1. aqueous-phase [Pt(C₅H₇O₂)(OH)(H₂O)], square planar, singlet, ligand bound by 2 carbonyl O; ligand, in any protonation state: acetylacetonate: B3LYP-D4/C-PCM with no outer waters (remark: a structure keeps a stray imaginary mode) highest vibrational wavenumber in the harmonic approximation 3784 cm-1
2. the gas-phase protolysis Ta(CH3O)5 + N2H4 → Ta(NH2NH)(CH3O)4 + CH3OH: PBE0-D3(BJ)//ωB97X-D3(BJ) (remark: the same calculation in ωB97M-V missed its lab check on transition metals' reaction enthalpies) enthalpy of reaction at 298 K 30.4 kJ mol⁻¹